Calculated properties

When interstitial H at the coincidence interface of Si-terminated CoSi2(111) with two sheets of graphene (interfacial area of 1.10 nm² per solute, 3:7 surface-cell matching, rotated 10.9°, strains of 0.1% and 0.1% applied to the graphene) is calculated with r²SCAN+rVV10 (remark: not checked against measurements; an idealized interface, with no sites tried inside the graphene), the segregation energy at the most stable site, relative to an interstitial site in bulk CoSi2 (negative = favourable) is -1.40 eV.